r2SCAN predicts that ScPtIn5 in P4/mmm has a worst-axis ρ0λ of 27.7 ×10⁻¹⁶ Ω m².

r2SCAN predicts that MnRh3In2 in Cmmm has a worst-axis ρ0λ of 25.8 ×10⁻¹⁶ Ω m² and a transport spin polarization of 16 %.

r2SCAN predicts that CuAg4Zn5 in P4/mmm has a worst-axis ρ0λ of 10.2 ×10⁻¹⁶ Ω m².

r2SCAN predicts that YPt7P2 in I4/mmm has a worst-axis ρ0λ of 20.8 ×10⁻¹⁶ Ω m².

r2SCAN+rVV10 gives V5Te8 in P-3m1 a worst-axis ρ0λ of 76.9 ×10⁻¹⁶ Ω m² and a transport spin polarization of -9 %.

r2SCAN gives LiCaPt2Si2 in P-3m1 a worst-axis ρ0λ of 28.5 ×10⁻¹⁶ Ω m².

r2SCAN predicts that Sr5Pd2Ag in I4/mcm has a worst-axis ρ0λ of 33.8 ×10⁻¹⁶ Ω m².

r2SCAN gives Ce3ON2 in Immm a worst-axis ρ0λ of 25.7 ×10⁻¹⁶ Ω m².